We ran PET-OMat-S (machine-learned potential) on a neutral Hf-on-Al antisite in Hf4AlC2Te [P-6m2, #187] (32-atom cell, from the pure elements) and found that its formation energy is 1.39 eV.